Simulation summary

Calculations on KLiGa2Br8 [R-3] with r2SCAN+rVV10 yield a m_h* (ab plane) of 5.1 m_0 and a m*_h,∥c of 6.8 m_0.
Calculations on Ir1 Rh1 Sc2 [P4/mmm, #123] with DFT-r2SCAN yield a maximum ρλ over the transport axes of 27.9 ×10⁻¹⁶ Ω m².
Calculations on Gd2 O6 Te1 [P212121, #19] with r2SCAN shifted to the HSE06 gap yield a static refractive index n(0) of 1.92, an optical dielectric constant of 3.70, an optical constant n at 589 nm of 1.95, an optical anisotropy Δn in the long-wavelength limit of 0.015, a Δn at 589 nm of 0.015 and a reciprocal dispersive power of 46.
With DFT-r2SCAN, we obtain for Al3 Cu2 Hf2 Ir1 Zr1 [Amm2, #38] a ħω_p of 3.09 eV, an rms band velocity at the Fermi level of 3.04 ×10⁵ m/s, a ρλ of 17.1 ×10⁻¹⁶ Ω m², a smallest principal plasma frequency of 2.60 eV, a maximum plasma frequency of 3.85 eV and a product of bulk resistivity and mean free path (ρ_0λ) along the optimal axis of 12.4 ×10⁻¹⁶ Ω m².
Calculations on Cs1 F7 Hg2 Na2 [I4/mmm, #139] with DFT-r2SCAN yield a CBM effective mass of 0.48 m_0.
Calculations on Fr3IF2 [Immm] with r2SCAN shifted to the HSE06 gap + spin-orbit coupling yield a refractive index at 589 nm for light polarized along a of 1.72, a refractive index along the b axis at 589 nm of 1.72 and an index of refraction along c at a wavelength of 589 nm of 1.70.
Calculations on F1 Se2 [P1, #1] with r2SCAN+rVV10 yield a ΔE_f of -0.7 eV/atom.
Calculations on Y3Cu [P4/mmm] with DFT-r2SCAN yield a ΔE_f of -0.1 eV/atom.